crystal  space group  system  observed  method  result
wurtzite CdS  P63mc  -  hole mass = 0.8 m_e (300 K)  DFT-r2SCAN  harmonic mean of the directional hole effective masses 0.423 mₑ
Al2AsP  P4/mmm  1/1 superlattice  -  GFN1-xTB (tight binding)  bulk modulus B_0 89 GPa